DFT results

r²SCAN ΔSCF on r²SCAN+rVV10 geometries predicts that an N atom (in C5H9N2, which has no bond to the surface; bonded to 3 C; one of 2 alike) of reacted 1,3-dimethylimidazol-2-ylidene (turned into C5H9N2 (with H from the slab, with no bond to the surface)) on α-cristobalite SiO2 (101) with silanol number αOH = 4.9 nm⁻² (single silanols) (coverage 0.61 per nm²) (remark: not checked against measurements; other products may be lower) has a core-level N 1s binding-energy shift (relative to N bonded to 3 C in gaseous IMe) of 1.90 eV, an initial-state part of the N 1s shift (relative to N bonded to 3 C in gaseous IMe) of 2.55 eV and a final-state (screening) part of the N 1s shift (relative to N bonded to 3 C in gaseous IMe) of -0.65 eV.